DFT results

DFT-r2SCAN gives an O atom (bonded to 3 In and 1 Ga; 3.95 Å from the defect) at interstitial H (charge -1; as a hydroxyl; nearest metals In at 2.7 Å, In at 2.7 Å, In at 2.7 Å, In at 2.8 Å and Ga at 3.1 Å) in amorphous phase of In-Ga-Zn-O with 3:1:1 cation stoichiometry (remark: not checked against measurements; a learned potential made the glass; metals trap two of the electrons, and in HSE06 such forms are almost never as stable as charge +1; includes a lasting rearrangement of the glass; without the cell's charged background, about 0.2 eV higher per unit of positive charge; with the core hole its sign may differ) an initial-state O 1s binding energy relative to the average for oxygen in the defect-free film of 0.20 eV and a ΔEB(O 1s, initial state) with respect to the same site in the defect-free cell of 0.08 eV.
HSE06 on r²SCAN geometries predicts that an H atom (neighbours Ga at 1.58 Å (which has 3 O), In at 2.20 Å (5 O); nearest O at 2.54 and 2.65 Å; H at 2.15 Å) at an O vacancy holding two H (charge 0; as two H on metals; the missing O was bonded to 2 In and 2 Ga; nearest metals Ga at 2.0 Å, Ga at 2.0 Å, In at 2.6 Å, In at 2.6 Å and Ga at 3.5 Å) in amorphous In-Ga oxide (In:Ga = 2:1) (remark: such values missed their lab check, which had only other elements; a learned potential made the glass) has a ²H quadrupole coupling constant C_Q of 0.081 MHz and a η (EFG) of 0.11.
HSE06 on r²SCAN geometries predicts that an O atom (bonded to 2 In and 2 Zn at 1.92 to 2.21 Å) in non-crystalline In-Zn oxide of metal composition In:Zn = 2:1 (undefected host, quenched structure no. 3) (remark: such values missed their lab check; a learned potential made the glass) has a ¹⁷O quadrupole coupling C_Q (eQV_zz/h) of -1.68 MHz.
HISS + transition-state theory with r²SCAN prefactors gives F interstitial in amorphous In-Ga-Zn-O (In:Ga:Zn = 10:1:1) (avg. over sites) (remark: a learned potential made the glass; not checked against measurements; a lower hop is often missed; one hop doesn't show how mobile it is) a log10 of the F hopping rate in s⁻¹ over the lowest barrier, charge state -1, at 100 °C of -3.7, a log10 of the F hopping rate in s⁻¹ over the lowest barrier, charge state -1, at 250 °C of 1.1 and a log10 of the F hopping rate in s⁻¹ over the lowest barrier, charge state -1, at 400 °C of 3.7.
r²SCAN on HSE06 geometries gives a pair made of Ga-site Si and Ga-site Mn in GaN (charge 0, spin 5/2, about Cs symmetry, nucleus: N with 3 Ga at 1.90 to 1.91 Å and 1 Mn at 2.07 Å, 2.07 Å from the atom with the most spin, mean of 2 alike) an e²Qq/h (¹⁴N) of -1.48 MHz and a spin-up minus spin-down electron count in the atom's Voronoi cell of 0.079 electrons.
HSE06 ΔSCF on r²SCAN+rVV10 geometries predicts that an F atom (in F3Si; bonded to Si; one of 2 alike) of reacted SiF4 (split into F3Si (on N and Si) and F (on Si)) on bare β-Si3N4(0001) (coverage 0.67 per nm²) (remark: its lab check passed, but had no case like this; the surface is metastable, as it has a lower form; other products may be lower) has a F 1s BE (vs. E_vac of the adsorbate-free surface, one-point calibration to experiment) of 693.14 eV.
rev-vdW-DF2 gives the N-terminated (10-11) surface of epsilon-phase TaN containing one W-on-Ta point defect at a depth of 0.9 Å (remark: this method missed its lab check on pure metals) a formation energy of substitutional W on the Ta site (referenced to the elemental solids) of 1.43 eV and an energy change on moving the impurity to this site from an equivalent site 3.3 Å below the surface of 0.01 eV.
DD-RSH-CAM gives Mo on Al's site in zinc-blende AlAs (space group F-43m) a 300 K emission peak width (FWHM) for capture of a VBM hole by the 0 charge state of 0.30 eV.
LAK on r²SCAN geometries gives MgZnO2 (Pmc21) with Al replacing 12.5% of the Mg atoms, i.e. 2.6×10²¹ Al atoms per cm³ (atomically ordered alloy, neutral dopants on a regular lattice, r2SCAN cell of the dopant-free crystal, SOC off) (remark: not checked against measurements) a band velocity renormalization v/v_undoped at the Fermi surface (corrected for Brillouin-zone folding) of 1, a fraction of spectral weight remaining in the unfolded band at the Fermi surface (FS) of 98 %, an Al-projected weight of the band at EF of 1.7 % and a host band weight on the substitution site before doping (at the Fermi surface) of 1.1 %.
r²SCAN on r²SCAN+rVV10 geometries gives one N2 molecule in a-Sc2O3 (remark: not checked against measurements; a learned potential made the glass; for the intact gas, which may also react with the glass; in some cells a lower path may be missing, or the gas is partly an ion, which semilocal DFT favours, or one of the path's saddles is unconfirmed, so the barrier may be too low) an energy barrier for permeation from the gas phase to the highest saddle point on the most favourable path through the glass, median across 5 simulation cells of 4.49 eV and a median migration energy Em of 5 model cells (deepest site to the peak of the lowest-barrier path across the glass) of 2.86 eV.
r²SCAN on r²SCAN+rVV10 geometries gives 2H-MoTe2 (P63/mmc) substitutionally doped with iodine to 5.4×10²⁰ cm⁻³ (2.08% of the tellurium sites) (bulk layered compound, periodic impurities in the neutral charge state, lattice vectors from r2SCAN+rVV10 before doping, SOC off) (remark: the same calculation in HSE06 missed its lab check; the sampled k-points may miss some valleys) an optical mass of the pristine host at the same free-electron density with compensating jellium of 0.600 mₑ and an unscreened Drude plasma energy with the dopants replaced by jellium at the same free-electron density of 1.11 eV.
r²SCAN+rVV10 predicts that the reaction 1/2 F2(g) → F(surface) on Ag(111) + 13.9 F/nm² (adsorbed on the bare surface) (simulation cell with a 0.86 nm² cross-section parallel to the surface) (remark: this method missed its lab check; a rebuilt layer, which a real surface needn't reach) has a cumulative average reaction energy up to this coverage, starting from zero of -2.55 eV and a ΔEr averaged over the coverage interval starting at 10.4 nm⁻² and ending at this coverage of -2.34 eV.